Calculated properties

Q: What does PBE0 give for AcGaO6SrTi in P4_2/mmc?
A: The E_f is -3.06 eV per atom.

Q: What does Boltzmann equation in r²SCAN+rVV10 give for Sb2Sr4Te in I-42d (temperature: 300)?
A: The r2SCAN BTE lattice thermal conductivity at 300 K, averaged over x, y and z is 1.58 W/m-K, the minimum principal component of κph(300 K) from the BTE at the r²SCAN level is 1.54 W/m-K, the ratio of largest to smallest principal lattice thermal conductivity at 300 K from the phonon Boltzmann equation at the r²SCAN level is 1.08, the ⟨Γ/ω⟩ (phonon BTE, r2SCAN, 300 K) is 1.41 % and the r2SCAN BTE coherent share of κ_lat at 300 K is 13.99 %.

Q: What does r2SCAN give for O12Si3W2 in R-3c?
A: The bulk modulus B is 108 GPa.

Task: estimate the r2SCAN result for Ga13P5Sb8 in I-4.
Answer: net magnetization 0.00 μB per atom

Q: What does r²SCAN+rVV10 give for Cu3In in P6_3/mmc?
A: The signed spin polarisation of the current (majority +, minority −) is 0.00 %, the rms group velocity of electrons at the Fermi energy is 10.57 10⁵ m/s, the smallest principal value of the plasma frequency tensor is 7.96 eV, the electron mean free path–resistivity product λρ_0 is 8.3 10⁻¹⁶ Ω m², the resistivity times electron mean free path along the axis where the product is smallest is 7.6 10⁻¹⁶ Ω m² and the resistivity–mean free path product along the least favorable axis is 8.7 10⁻¹⁶ Ω m².

Task: estimate the r²SCAN+U result for O5Ti2Y in Pmn2_1.
Answer: V/N 12.8 Å3/atom

Q: What does r2SCAN give for Cu4SrZn2 in Pnma?
A: The E_f is -0.09 eV per atom.

Q: What does r2SCAN give for LiNaS3ScSeY in R-3m?
A: The D_calc is 3.36 g/cm³, the decomposition energy (negative if stable) is 24 meV per atom and the cohesive energy per atom is 4.80 eV per atom.

Q: What does r2SCAN give for O3TaTl in Fd-3m?
A: The D_calc is 9.50 g/cm³, the decomposition energy (negative if stable) is -56 meV per atom and the cohesive energy per atom is 6.19 eV per atom.

Task: estimate the first-order quasi-harmonic phonons in HSE06 (with r²SCAN's k-mesh correction) result for Sc4Hf2Si6O19N2 in C2/m.
Answer: vibrationally corrected HSE06 volume V at T = 300 K 11.73 Å3/atom and fraction of the positive contribution to thermal expansion canceled by modes with negative Grüneisen parameters at 300 K (HSE06) 28 %

Task: estimate the r2SCAN result for the (100) face of AlGe3Ni8 in Pm (nonmagnetic calculation).
Answer: surface energy per unit area 1.72 J/m²

Task: estimate the strained cells' stresses (r²SCAN+rVV10) result for GeSiTe3 in R-3 (temperature: 600, bands: hse06, carriers: electrons, doping: 19).
Answer: longitudinal modulus CL as entered in AMSET 32 GPa

Q: What does HSE06+D3 give for ClInSe in Pnnm?
A: The calculated min. direct gap is 2.73 eV and the D_calc is 4.65 g/cm³.
In experiments on ClInSe (CdCl2 type, R-3m), the density is 4.52 g/cm³ (experimental density, not X-ray).

Task: estimate the HSE06 result for B2CsNbO6 in Pmn2_1.
Answer: calculated bandgap 4.81 eV

Task: estimate the r2SCAN result for AgB2LiS6Sr2 in P2_1/c.
Answer: V/N 21.9 Å3/atom

Q: What does r²SCAN+rVV10 give for the (10-1) surface of CaCo2SiO6 in C2/m (no spin)?
A: The valence band maximum below the vacuum level is 4.83 eV.